First-principles data

| Crystal | Space group | Method | Magnetic moment [Bohr magnetons per atom] |
|---|---|---|---|
| Ag2MnCr3O8 | R3m | PBE+U | 0.9 |